Calculated properties

Ti3P-type La$_{3}$Ge [P4$_{2}$/n], (001) surface plane, terminated by 2 La over La, La, LaGe, LaGe, La, La, 2 La and Ge; r²SCAN; work function: 2.69 eV
LaMgCu$_{2}$ [P6$_{3}$/mmc], (10$\bar{1}$1) surface plane, terminated by Mg over La; r²SCAN; work function: 2.92 eV
Eu3As2S8 [R-3c], (10-11) surface, ending in Eu over S; r²SCAN+rVV10; work function: 3.86 eV
La$_{2}$RhAl$_{3}$ [P6$_{3}$/mmc], (10$\bar{1}$1) surface plane, terminated by a half layer of La over Al; r²SCAN; work function: 3.34 eV
MgZr$_{6}$N [P$\bar{1}$], (031) surface plane, terminated by 3 Zr over MgN; r²SCAN; work function: 3.16 eV
CaAu$_{4}$Si$_{2}$ [Cmmm], (001) surface plane, terminated by Au$_{2}$Si$_{2}$ over CaAu$_{2}$; r²SCAN; work function: 5.08 eV
VRh$_{2}$Zn [Pmmm], (010) surface plane, terminated by 2 Rh over Zn; r²SCAN; work function: 4.21 eV
NbP2 [C2/m], (10-1) surface, ending in P over P and Nb; r²SCAN; work function: 5.32 eV
Ta$_{3}$As [C2/c], (001) surface plane, terminated by Ta over Ta and Ta; r²SCAN; work function: 3.65 eV
WRu$_{3}$ [Pmmn], (001) surface plane, terminated by 2 Ru over WRu; r²SCAN; work function: 4.70 eV
half-Heusler yttrium palladium bismuthide [F$\bar{4}$3m], (100) surface plane, terminated by Pd over YBi; r²SCAN; work function: 3.40 eV
Ti2VPd [P4/mmm], (001) surface, ending in Pd over Ti; r²SCAN; work function: 4.38 eV
Sc$_{2}$Sb [P4/nmm], (110) surface plane, terminated by Sc over ScSb; r²SCAN; work function: 3.07 eV
BaCu8P4 [I4/m], (001) surface, ending in BaCu8P4 over BaCu8P4; r²SCAN; work function: 4.33 eV
Ga$_{2}$Ti$_{7}$O$_{6}$ [C2/m], (100) surface plane, terminated by O over Ti; r²SCAN; work function: 3.48 eV
ditantalum carbide [Pnnm], (110) surface plane, terminated by Ta over Ta and 2 C; r²SCAN; work function: 3.83 eV